compound & symmetry & case & functional & remark & result \\
\hline
VMoTaO6 & P-421m & - & WC & doubtful: it includes the strain energy of another functional's geometry & ΔE$_{f}$ -2.5 eV/atom \\
VHfGe(100) surface & P4/nmm & 7.3 Å film & rev-vdW-DF2 & - & density of states within about 0.2 eV of the Fermi energy 0.970 states/eV per atom \\